Calculated properties

| formula | symmetry | theory | remark | energy of mixing ΔE_mix (reference states: Cu5Zn4In and Cu5Zn4Sn, both in space group P4/mmm) [meV per atom] |
|---|---|---|---|---|
| Cu10Zn8InSn | I4/mmm | r2SCAN meta-GGA | doubtful: the cell and its end members may not have kept one structure | -1.291 |